| Formula | Symmetry | Case | Functional | Remark | Result |
|---|---|---|---|---|---|
| SnSbTe3 | P21/m, monoclinic | - | r²SCAN+SOC | - | density of states within about 0.2 eV of the Fermi level 0.456 states/eV per atom |
| Zr5In | Cmmm | - | r²SCAN+D3(BJ) | - | density of states within about 0.2 eV of the Fermi level 1.084 states/eV per atom |
| Ni6Zn2C | Fm-3m, cubic | (111) slab, 4.2 Å film | DFT (PBEsol) | - | density of states within about 0.2 eV of the Fermi level 0.872 states/eV per atom |
| MoRhP | Pnma | (010) surface, 3.9 Å film | r²SCAN+rVV10 | - | density of states within about 0.2 eV of the Fermi level 1.134 states/eV per atom |
| TiV2Cr | P4/mmm, tetragonal | (110) slab, 4.1 Å film | DFT (PBEsol) | - | density of states within about 0.2 eV of the Fermi level 1.553 states/eV per atom |
| CaMgCu | P-62m, hexagonal | - | vdW-DF3-opt1 | - | density of states within about 0.2 eV of the Fermi level 0.608 states/eV per atom |
| Ta2MnFe | P4/mmm, tetragonal | (110) slab, 8.6 Å film | DFT (PBEsol) | - | density of states within about 0.2 eV of the Fermi level 0.855 states/eV per atom; spin polarisation near the Fermi level -1.64 %; largest spin moment on one atom 0.131 μB |
| Ca2PtAu | Amm2, orthorhombic | (010) slab, 3.9 Å film | DFT (PBEsol) | doubtful | density of states within about 0.2 eV of the Fermi level 0.611 states/eV per atom |
| HfCuSi2 | P4/nmm | - | DFT (r2SCAN) | - | density of states within about 0.2 eV of the Fermi level 0.374 states/eV per atom |
| Zr2BiO2 | I4/mmm, tetragonal | - | DFT (r2SCAN) | - | density of states within about 0.2 eV of the Fermi level 0.290 states/eV per atom |
| MoPd5 | P-62m | (10-10) surface, 4.1 Å film | DFT (r2SCAN) | - | density of states within about 0.2 eV of the Fermi level 1.586 states/eV per atom |
| W5Mo | C2/m | (100) surface, 14.2 Å film | DFT (PBEsol) | doubtful: this method may have relaxed the cell to another structure than the given one | density of states within about 0.2 eV of the Fermi level 0.805 states/eV per atom |